{"compound": "AlNbRu₂", "space_group": "Fm-3m, #225", "method": "WC", "electronic DOS in a window of about ±0.2 eV centered on the Fermi energy [states/eV per atom]": 0.079}
{"compound": "LuZnSn", "space_group": "F-43m", "system": "on the lattice of LuAuSn", "method": "r2SCAN meta-GGA", "electronic DOS in a window of about ±0.2 eV centered on the Fermi energy [states/eV per atom]": 0.527, "mean Fermi velocity ⟨vF⟩ [10⁵ m/s]": 6.470}
{"compound": "Au₂NaSb", "space_group": "Fm-3m, #225", "method": "WC", "electronic DOS in a window of about ±0.2 eV centered on the Fermi energy [states/eV per atom]": 0.323, "mean Fermi velocity ⟨vF⟩ [10⁵ m/s]": 7.696}
{"compound": "AuAl₂ (gold dialuminide)", "space_group": "Fm-3m, #225", "system": "at the lattice parameters of PtAl₂", "method": "revPBE", "electronic DOS in a window of about ±0.2 eV centered on the Fermi energy [states/eV per atom]": 0.293, "mean Fermi velocity ⟨vF⟩ [10⁵ m/s]": 10.95}
{"compound": "OsO2", "space_group": "P42/mnm", "system": "at 7.5 GPa", "method": "r2SCAN meta-GGA", "electronic DOS in a window of about ±0.2 eV centered on the Fermi energy [states/eV per atom]": 0.359}
{"compound": "HfPdRuSi₂", "space_group": "I-4m2, #119", "system": "at the lattice parameters of HfRuNiSi₂", "method": "revPBE", "electronic DOS in a window of about ±0.2 eV centered on the Fermi energy [states/eV per atom]": 0.379}
{"compound": "Ta₂Si (ditantalum silicide)", "space_group": "I4/mcm, #140", "system": "at p = 12 GPa", "method": "WC", "electronic DOS in a window of about ±0.2 eV centered on the Fermi energy [states/eV per atom]": 0.534}
{"compound": "D022 tantalum trialuminide", "method": "vdW-DF-C09", "electronic DOS in a window of about ±0.2 eV centered on the Fermi energy [states/eV per atom]": 0.147}
{"compound": "MoSiAs", "space_group": "P4/nmm", "method": "r2SCAN meta-GGA", "electronic DOS in a window of about ±0.2 eV centered on the Fermi energy [states/eV per atom]": 0.538, "orientationally averaged unscreened plasma frequency [eV]": 4.154, "ωp (basal plane) [eV]": 4.345, "bare c-axis plasma frequency ωp,c [eV]": 3.744, "orientation-averaged ρλ product [10⁻¹⁶ Ω m²]": 12.70, "bulk resistivity × MFP, basal plane [10⁻¹⁶ Ω m²]": 11.79}
{"compound": "TaTiC", "space_group": "R3m", "system": "on the lattice of ZrTiC", "method": "GGA-PBEsol", "electronic DOS in a window of about ±0.2 eV centered on the Fermi energy [states/eV per atom]": 0.717, "mean Fermi velocity ⟨vF⟩ [10⁵ m/s]": 3.519}
{"compound": "CN₂Ti₃", "space_group": "I4/mmm, #139", "method": "rev-vdW-DF2", "electronic DOS in a window of about ±0.2 eV centered on the Fermi energy [states/eV per atom]": 0.358}
{"compound": "LaGa2", "space_group": "P6/mmm", "system": "on the lattice of YGa2", "method": "GGA-PBEsol", "electronic DOS in a window of about ±0.2 eV centered on the Fermi energy [states/eV per atom]": 0.647, "mean Fermi velocity ⟨vF⟩ [10⁵ m/s]": 4.191, "orientationally averaged unscreened plasma frequency [eV]": 4.210, "ωp (basal plane) [eV]": 4.572, "bare c-axis plasma frequency ωp,c [eV]": 3.370, "orientation-averaged ρλ product [10⁻¹⁶ Ω m²]": 14.14}
{"compound": "Ge2SiC", "space_group": "P-4m2", "system": "+3% biaxial strain in the (001) plane, other dimensions held", "method": "GFN1-xTB (tight binding)", "electronic DOS in a window of about ±0.2 eV centered on the Fermi energy [states/eV per atom]": 0.085, "total energy per atom referenced to zero strain [meV per atom]": 20.86, "average in-plane stress (tensile positive) [GPa]": 5.949}
{"compound": "hexagonal hafnium diboride", "system": "-2.4% strain along [0001], no Poisson relaxation", "method": "r2SCAN meta-GGA", "electronic DOS in a window of about ±0.2 eV centered on the Fermi energy [states/eV per atom]": 0.100, "orientationally averaged unscreened plasma frequency [eV]": 4.823, "ωp (basal plane) [eV]": 4.939, "bare c-axis plasma frequency ωp,c [eV]": 4.583, "orientation-averaged ρλ product [10⁻¹⁶ Ω m²]": 21.98, "bulk resistivity × MFP, basal plane [10⁻¹⁶ Ω m²]": 20.79}
{"compound": "AgMo3", "space_group": "P4/mmm", "method": "GGA-PBEsol", "electronic DOS in a window of about ±0.2 eV centered on the Fermi energy [states/eV per atom]": 0.927, "mean Fermi velocity ⟨vF⟩ [10⁵ m/s]": 3.476, "Hill-averaged shear modulus GH [GPa]": 66.75, "isotropic Young's modulus in the Voigt–Reuss–Hill (VRH) scheme [GPa]": 181.0, "elastic modulus C11 [GPa]": 258.5, "elastic modulus C12 [GPa]": 189.2}
{"compound": "SnSb (tin antimonide)", "space_group": "I4mm, #107", "method": "r2SCAN meta-GGA", "electronic DOS in a window of about ±0.2 eV centered on the Fermi energy [states/eV per atom]": 0.302, "mean Fermi velocity ⟨vF⟩ [10⁵ m/s]": 13.16, "orientationally averaged unscreened plasma frequency [eV]": 6.856, "ωp (basal plane) [eV]": 8.209, "bare c-axis plasma frequency ωp,c [eV]": 2.501, "orientation-averaged ρλ product [10⁻¹⁶ Ω m²]": 14.56}
{"compound": "δ-hafnium(III) nitride", "method": "BLYP", "electronic DOS in a window of about ±0.2 eV centered on the Fermi energy [states/eV per atom]": 0.322, "mean Fermi velocity ⟨vF⟩ [10⁵ m/s]": 10.53}
{"compound": "CN₂Nb₂W", "space_group": "P3m1, #156", "method": "r2SCAN meta-GGA", "electronic DOS in a window of about ±0.2 eV centered on the Fermi energy [states/eV per atom]": 0.143, "Hill-averaged shear modulus GH [GPa]": 235.5, "isotropic Young's modulus in the Voigt–Reuss–Hill (VRH) scheme [GPa]": 576.2, "elastic modulus C11 [GPa]": 626.3, "elastic modulus C12 [GPa]": 231.0, "elastic modulus C13 [GPa]": 147.8}
{"compound": "rock-salt ScS", "space_group": "Fm-3m", "system": "+2% biaxial strain in the (111) plane", "method": "r2SCAN meta-GGA", "electronic DOS in a window of about ±0.2 eV centered on the Fermi energy [states/eV per atom]": 0.519, "mean Fermi velocity ⟨vF⟩ [10⁵ m/s]": 7.286, "orientationally averaged unscreened plasma frequency [eV]": 6.488, "ωp (basal plane) [eV]": 6.471, "bare c-axis plasma frequency ωp,c [eV]": 6.522, "orientation-averaged ρλ product [10⁻¹⁶ Ω m²]": 9.027}
{"compound": "alpha-hafnium metal", "system": "+1.5% shear deformation between [0001] and [11-20]", "method": "GGA-PBEsol", "electronic DOS in a window of about ±0.2 eV centered on the Fermi energy [states/eV per atom]": 0.800, "orientationally averaged unscreened plasma frequency [eV]": 4.246, "orientation-averaged ρλ product [10⁻¹⁶ Ω m²]": 13.36, "total energy per atom referenced to zero strain [meV per atom]": 0.720, "stress in shear [GPa]": 0.730}
{"compound": "Ti3NbN4", "space_group": "P4/mmm", "method": "GGA-PBEsol", "electronic DOS in a window of about ±0.2 eV centered on the Fermi energy [states/eV per atom]": 0.406, "Hill-averaged shear modulus GH [GPa]": 185.2, "isotropic Young's modulus in the Voigt–Reuss–Hill (VRH) scheme [GPa]": 463.1, "elastic modulus C11 [GPa]": 536.9, "elastic modulus C12 [GPa]": 265.9, "elastic modulus C13 [GPa]": 123.0}
{"compound": "AlAuCu", "space_group": "F-43m, #216", "method": "GGA-PBEsol", "electronic DOS in a window of about ±0.2 eV centered on the Fermi energy [states/eV per atom]": 0.362, "mean Fermi velocity ⟨vF⟩ [10⁵ m/s]": 11.60, "Hill-averaged shear modulus GH [GPa]": 2.75, "isotropic Young's modulus in the Voigt–Reuss–Hill (VRH) scheme [GPa]": 8.19, "elastic modulus C11 [GPa]": 131.2, "elastic modulus C12 [GPa]": 116.5}
{"compound": "Al₂C₂HfTa₃", "space_group": "P3m1, #156", "system": "at the lattice parameters of HfZr₃Al₂C₂", "method": "r2SCAN meta-GGA", "electronic DOS in a window of about ±0.2 eV centered on the Fermi energy [states/eV per atom]": 0.415}
{"compound": "Cu₂LiP₂", "space_group": "I4/mmm, #139", "method": "rev-vdW-DF2", "electronic DOS in a window of about ±0.2 eV centered on the Fermi energy [states/eV per atom]": 0.195}